Pu3SnC in Pm-3m was studied in r2SCAN, where its spectral reflectance R(λ) at 450 nm equals 47 %, its spectral reflectance R(λ) at 550 nm equals 47 %, its spectral reflectance R(λ) at 633 nm equals 48 % and its spectral reflectance R(λ) at 650 nm equals 48 %.
PdY2Ca in No. 123 was studied in r2SCAN, where its shortest Y–Pd distance equals 3.01 Å and its shortest Ca–Ca bond length equals 3.55 Å.